Computed values

- C14H8Br2 (C2/c): r2SCAN+rVV10 valence-band separation E$_{v1}$ − E$_{v2}$ 0.00 eV
- CdPdCs$_2$H$_6$ (Fm$\bar{3}$m, No. 225): r2SCAN meta-GGA average volume per atom 18.3 Å^3/atom
- La6PdTe5 (C2/m): r2SCAN+rVV10 (remark: metallic, and in good metals electrons carry most of the heat) B/G ratio 2.20, longitudinal sound velocity 3.76 km/s, v$_t$ 2.00 km/s, average acoustic velocity 2.23 km/s, Debye temperature θ$_D$ 208 K, minimum lattice thermal conductivity 0.42 W/(m·K)
- pentacopper silicide (Cm, No. 8): r2SCAN meta-GGA average volume per atom 11.6 Å^3/atom
- Co3AsO8 (C2/m): HSE06 hybrid DFT calculated E$_g$ (direct) 2.62 eV
- SnBa$_3$TeS$_4$ (Cmcm, No. 63): r2SCAN+rVV10 shifted to the HSE06 gap photon energy hν at the 1 per micron onset of direct absorption 2.96 eV, calculated absorption threshold measured from the band-gap energy 0.20 eV, photon energy hν at the 10 per micron onset of direct absorption 3.72 eV, coefficient of direct absorption for 589 nm light 0.00 per μm, ideal PCE at 0.5 μm absorber thickness (direct transitions only) 4.7 %
- Au$_3$K$_2$ (Immm, No. 71): r2SCAN meta-GGA imaginary part of the dielectric constant due to interband transitions at 0.5 eV 13, imaginary part of the dielectric constant due to interband transitions at 0.75 eV 3.7, imaginary part of the dielectric constant due to interband transitions at 1 eV 2.5, imaginary part of the dielectric constant due to interband transitions at 1.25 eV 10, imaginary part of the dielectric constant due to interband transitions at 1.5 eV 12, imaginary part of the dielectric constant due to interband transitions at 2 eV 14
- Ga$_4$Cu$_5$Sr$_2$ (Fmmm, No. 69): r2SCAN meta-GGA real part of the dielectric constant at a wavelength of 633 nm -6.3, imaginary relative permittivity (2nk) at 633 nm 17